DFT results

MgCuIn in F-43m
functional: DFT-r2SCAN
remark: without LO-TO splitting
highest phonon wavenumber at q = 0 (without LO–TO splitting): 224 1/cm